Simulation summary

According to DFT-r2SCAN, a (20-1) slab of La3RuGe3 (C2/m) has an E_ad (intact CH4, r2SCAN) of -0.16 eV.
According to DFT-r2SCAN, the (11-21) surface of Ca3Au2Cd3 (P-62m) has an E_ad (intact CH4, r2SCAN) of -0.15 eV.
At the DFT-r2SCAN level, a (11-1) slab of Y2Rh2Si (C2/c) shows an E_ad (intact CH4, r2SCAN) of -0.22 eV.
According to DFT-r2SCAN, a (20-1) slab of Sr2PdIn3 (Cm) has an E_ad (intact CH4, r2SCAN) of -0.16 eV.
At the DFT-r2SCAN level, a (010) slab of Ag2HgSnTe3S (Cm) shows an E_ad (intact CH4, r2SCAN) of -0.12 eV.
At the DFT-r2SCAN level, a (10-11) slab of MgNi3Rh3P4 (P-6m2) shows an E_ad (intact CH4, r2SCAN) of -0.22 eV.
At the DFT-r2SCAN level, the (20-1) surface of Ba2PtIn3 (Cm) shows an E_ad (intact CH4, r2SCAN) of -0.11 eV.
At the DFT-r2SCAN level, the (010) surface of Ag2BeSiS4 (Pc) shows an E_ad (intact CH4, r2SCAN) of -0.11 eV.